First-principles data

r²SCAN+rVV10 gives CuHgInTe₃ (C222₁) a bulk modulus B of 49 GPa. r2SCAN gives Cs₃H₇Sr₂ (I4/mmm) a bulk modulus B of 17 GPa. r²SCAN+U predicts that Ca3PdV4(PO4)8 (C2/m) has a bulk modulus B of 87 GPa. r2SCAN gives CaSnO₃ (calcium tin oxide) (R3̄) a bulk modulus B of 138 GPa. Measurements on CaSnO3 (GdFeO3-type perovskite, Pnma) find a bulk modulus of 163 GPa (isothermal, from high-pressure compression). r2SCAN gives cubic antiperovskite AlLa₃N a bulk modulus B of 69 GPa. r²SCAN+U gives MnMoO₄ (manganese molybdate) (P1̄) a bulk modulus B of 73 GPa. r²SCAN+U predicts that MoO₆V₃ (R3) has a bulk modulus B of 216 GPa. r2SCAN predicts that InMgTm (P6̄2m) has a bulk modulus B of 61 GPa. r²SCAN+rVV10 gives α-thorium dicarbide (C2/c) a bulk modulus B of 129 GPa. r2SCAN gives FeGa35N36 (P3m1) a bulk modulus B of 196 GPa. r2SCAN predicts that ordered Hg₀.₅Cd₀.₅Te (C2/m) has a bulk modulus B of 20 GPa. r²SCAN+rVV10 predicts that KPrTe2 (R-3m) has a bulk modulus B of 30 GPa.